4H-SiC in P63mc, Be on Si's site next to F on C's site, 4H polytype, charge +1, on the C site with 4 Si at 1.89 Å and the Si site with 4 C at 1.89 to 1.90 Å / DFT (r2SCAN) (remark: such values missed their lab check) / initial-state C 1s binding-energy shift from the perfect crystal (mean over 2 atoms 3.4 Å from the defect's centre) 0.74 eV / initial-state Si 2p binding-energy shift from the perfect crystal (mean over 2 atoms 3.5 Å from the defect's centre) 0.00 eV / initial-state Si 2p binding-energy shift from the perfect crystal (mean over 2 atoms 3.8 Å from the defect's centre) 0.04 eV / initial-state C 1s binding-energy shift from the perfect crystal (mean over 2 atoms 3.9 Å from the defect's centre) 0.67 eV / initial-state C 1s binding-energy shift from the perfect crystal (one atom 4.0 Å from the defect's centre) 0.81 eV